DFT results

SrBi2O4 [C2/m]
functional: PET-MAD corrected by r2SCAN+U, by classical dynamics
remark: perhaps an upper limit
log₁₀ D*(O) (value or upper bound, 1200 K, 2% O vacancies, MD with a DFT-corrected MLIP): -6.24 cm²/s

La3Bi5O12 [C2/m], element: O, temperature: 1200, vacancies: 2
functional: PET-MAD corrected by r2SCAN, by classical dynamics
log₁₀ D*(O) (value or upper bound, 1200 K, 2% O vacancies, MD with a DFT-corrected MLIP): -5.45 cm²/s
base-10 logarithm of the oxygen ion conductivity (or its upper limit) at 1200 K with 2% vacancies on the oxygen sublattice from molecular dynamics using a DFT-corrected interatomic potential: 0.04 S/cm
activation energy for O diffusion with 2% O vacancies from MD with a DFT-corrected potential: 0.66 eV

InAcO3 [No. 62], element: O, temperature: 1200, vacancies: 2
functional: PET-MAD corrected by r2SCAN, by classical dynamics
log₁₀ D*(O) (value or upper bound, 1200 K, 2% O vacancies, MD with a DFT-corrected MLIP): -6.91 cm²/s
log₁₀ of the 1200 K O ionic conductivity σ (O vacancy fraction 2%, may be an upper limit): -1.33 log₁₀ of S/cm

Bi2LuO4Cl [No. 123], element: O, temperature: 1200, vacancies: 2
functional: PET-MAD corrected by r2SCAN+U, by classical dynamics
log₁₀ D*(O) (value or upper bound, 1200 K, 2% O vacancies, MD with a DFT-corrected MLIP): -6.38 cm²/s
log₁₀ of the 1200 K O ionic conductivity σ (O vacancy fraction 2%, may be an upper limit): -0.82 log₁₀ of S/cm
activation energy for O diffusion with 2% O vacancies from MD with a DFT-corrected potential: 0.42 eV

ordered Ba0.5Ca0.5TiO3 [No. 26], element: O, temperature: 1200, vacancies: 2
functional: PET-MAD corrected by r2SCAN, by classical dynamics
log₁₀ D*(O) (value or upper bound, 1200 K, 2% O vacancies, MD with a DFT-corrected MLIP): -6.67 cm²/s
log₁₀ of the 1200 K O ionic conductivity σ (O vacancy fraction 2%, may be an upper limit): -1.08 log₁₀ of S/cm
activation energy for O diffusion with 2% O vacancies from MD with a DFT-corrected potential: 0.54 eV

Bi2GeO5 [No. 36], element: O, temperature: 1200, vacancies: 2
functional: PET-MAD corrected by r2SCAN, by classical dynamics
log₁₀ D*(O) (value or upper bound, 1200 K, 2% O vacancies, MD with a DFT-corrected MLIP): -7.02 cm²/s
log₁₀ of the 1200 K O ionic conductivity σ (O vacancy fraction 2%, may be an upper limit): -1.46 log₁₀ of S/cm
activation energy for O diffusion with 2% O vacancies from MD with a DFT-corrected potential: 0.83 eV

AlNdO3 perovskite [No. 167], element: O, temperature: 1200, vacancies: 2
functional: PET-OMat corrected by r2SCAN+U, by classical dynamics
remark: from simulated cells that differ widely
log₁₀ D*(O) (value or upper bound, 1200 K, 2% O vacancies, MD with a DFT-corrected MLIP): -7.03 cm²/s
log₁₀ of the 1200 K O ionic conductivity σ (O vacancy fraction 2%, may be an upper limit): -1.60 log₁₀ of S/cm
activation energy for O diffusion with 2% O vacancies from MD with a DFT-corrected potential: 0.61 eV

Bi13Tm3O24 [No. 1]
functional: PET-OMat corrected by r2SCAN, by classical dynamics
log₁₀ D*(O) (value or upper bound, 1200 K, 2% O vacancies, MD with a DFT-corrected MLIP): -6.89 cm²/s
log₁₀ of the 1200 K O ionic conductivity σ (O vacancy fraction 2%, may be an upper limit): -1.26 log₁₀ of S/cm

PbHfO3 [R-3c], element: O, temperature: 1200, vacancies: 2
functional: PET-MAD corrected by r2SCAN+U, by classical dynamics
log₁₀ D*(O) (value or upper bound, 1200 K, 2% O vacancies, MD with a DFT-corrected MLIP): -7.24 cm²/s
log₁₀ of the 1200 K O ionic conductivity σ (O vacancy fraction 2%, may be an upper limit): -1.81 log₁₀ of S/cm
activation energy for O diffusion with 2% O vacancies from MD with a DFT-corrected potential: 0.60 eV

CuBaO2 [No. 123], element: O, temperature: 1200, vacancies: 2
functional: PET-OMat corrected by r2SCAN+U, by classical dynamics
log₁₀ D*(O) (value or upper bound, 1200 K, 2% O vacancies, MD with a DFT-corrected MLIP): -5.57 cm²/s
log₁₀ of the 1200 K O ionic conductivity σ (O vacancy fraction 2%, may be an upper limit): 0.06 log₁₀ of S/cm

La2Pb4O7 [No. 12], element: O, temperature: 1200, vacancies: 2
functional: PET-MAD corrected by r2SCAN, by classical dynamics
log₁₀ D*(O) (value or upper bound, 1200 K, 2% O vacancies, MD with a DFT-corrected MLIP): -6.29 cm²/s
log₁₀ of the 1200 K O ionic conductivity σ (O vacancy fraction 2%, may be an upper limit): -0.56 log₁₀ of S/cm

ZnBaO2 [No. 152], element: O, temperature: 1200, vacancies: 2
functional: PET-MAD corrected by r2SCAN+U, by classical dynamics
log₁₀ D*(O) (value or upper bound, 1200 K, 2% O vacancies, MD with a DFT-corrected MLIP): -7.12 cm²/s
log₁₀ of the 1200 K O ionic conductivity σ (O vacancy fraction 2%, may be an upper limit): -1.79 log₁₀ of S/cm
activation energy for O diffusion with 2% O vacancies from MD with a DFT-corrected potential: 0.75 eV

LiNbO3-type TiMgO3, element: O, temperature: 1200, vacancies: 2
functional: PET-MAD corrected by r2SCAN+U, by classical dynamics
remark: from simulated cells that differ widely
log₁₀ D*(O) (value or upper bound, 1200 K, 2% O vacancies, MD with a DFT-corrected MLIP): -7.69 cm²/s
log₁₀ of the 1200 K O ionic conductivity σ (O vacancy fraction 2%, may be an upper limit): -2.01 log₁₀ of S/cm
activation energy for O diffusion with 2% O vacancies from MD with a DFT-corrected potential: 0.96 eV

BiLaO3 [No. 129], element: O, temperature: 1200, vacancies: 2
functional: PET-MAD corrected by r2SCAN+U, by classical dynamics
log₁₀ D*(O) (value or upper bound, 1200 K, 2% O vacancies, MD with a DFT-corrected MLIP): -5.22 cm²/s
log₁₀ of the 1200 K O ionic conductivity σ (O vacancy fraction 2%, may be an upper limit): 0.19 log₁₀ of S/cm
activation energy for O diffusion with 2% O vacancies from MD with a DFT-corrected potential: 0.49 eV

Bi5Y3O12 [No. 199], element: O, temperature: 1200, vacancies: 2
functional: PET-MAD corrected by r2SCAN+U, by classical dynamics
remark: an upper limit
log₁₀ D*(O) (value or upper bound, 1200 K, 2% O vacancies, MD with a DFT-corrected MLIP): -5.61 cm²/s
log₁₀ of the 1200 K O ionic conductivity σ (O vacancy fraction 2%, may be an upper limit): -0.09 log₁₀ of S/cm

Sr2SnO4 [Cmce], element: O, temperature: 1200, vacancies: 2
functional: PET-MAD corrected by r2SCAN, by classical dynamics
log₁₀ D*(O) (value or upper bound, 1200 K, 2% O vacancies, MD with a DFT-corrected MLIP): -7.24 cm²/s
log₁₀ of the 1200 K O ionic conductivity σ (O vacancy fraction 2%, may be an upper limit): -1.68 log₁₀ of S/cm
activation energy for O diffusion with 2% O vacancies from MD with a DFT-corrected potential: 0.62 eV